First-principles data

crystal & system & theory & remark & binding energy of the Co 2p3/2 photoemission line (zero at the Fermi level, calibrated using one measured line) [eV] \\
\hline
clean Si-Co-Si trilayer-terminated CoSi$_2$(111) & surface Co atom (bonded to 7 Si, and to I of the adsorbate; 0.5 Å below the adsorbate-free surface's top heavy atom) beside reacted HI (split into I (on Co and Si) and H (on Co)), surface concentration Γ = 0.91 nm⁻² & RPBE ΔSCF on r²SCAN+rVV10 geometries & its lab check passed, but had no case like this; its calibration, in a metal, may not carry over; other products may be lower & 778.32 \\
pristine cobalt (0001) substrate & surface Co atom (bonded to 9 Co, and to C of the adsorbate; 0.1 Å above the adsorbate-free surface's top heavy atom) beside reacted MgCp2 (split into C5H5Mg (on Co) and C5H5 (on Co)), surface concentration Γ = 1.19 nm⁻² & r²SCAN ΔSCF on r²SCAN+rVV10 geometries & its lab check passed, but had no case like this; its calibration, in a metal, may not carry over; other products may be lower; about the mean of a spin-split line & 778.38 \\